Simulation summary

Co3Ru (space group Pm-3m) was studied in PET-OMat-S (machine-learned potential), where its arithmetic mean of the Voigt and Reuss shear moduli equals 106.7 GPa, its VRH-averaged elastic modulus E equals 242.9 GPa, its maximum zone-centre vibrational frequency of the computational cell equals 215.7 cm^-1, its enthalpy of mixing ΔH_mix with respect to pure Fm-3m cobalt and Fm-3m ruthenium equals 127.8 meV atom⁻¹, its Poisson's ratio (Voigt–Reuss–Hill average) equals 0.138 and its polycrystalline longitudinal elastic wave velocity vl equals 5.039 km s⁻¹. VCr2Ta3C6 (space group P3) was studied in PET-OMat-S (machine-learned potential), where its arithmetic mean of the Voigt and Reuss shear moduli equals 104.8 GPa, its VRH-averaged elastic modulus E equals 280.1 GPa, its maximum zone-centre vibrational frequency of the computational cell equals 777.8 cm^-1, its formation energy referenced to the P-6 phases of VTaC2 and CrTaC2 equals -15.62 meV atom⁻¹, its Poisson's ratio (Voigt–Reuss–Hill average) equals 0.337 and its polycrystalline longitudinal elastic wave velocity vl equals 6.553 km s⁻¹. SnSi2Ge3 (space group Cm) was studied in GGA-PBEsol (remark: doubtful), where its arithmetic mean of the Voigt and Reuss shear moduli equals 44.36 GPa, its VRH-averaged elastic modulus E equals 109.3 GPa, its Poisson's ratio (Voigt–Reuss–Hill average) equals 0.232 and its Vickers hardness HV from an empirical formula equals 6.699 GPa. Within PET-MAD-S 1.6 (machine-learned potential), La2Pd3PtGa3Al3 (space group P3m1) is found to have an arithmetic mean of the Voigt and Reuss shear moduli of 53.72 GPa, a VRH-averaged elastic modulus E of 136.5 GPa, a maximum zone-centre vibrational frequency of the computational cell of 403.2 cm^-1 and a formation energy referenced to the P6/mmm phases of La2Pd4Ga3Al3 and La2Pt4Ga3Al3 of -5.358 meV atom⁻¹.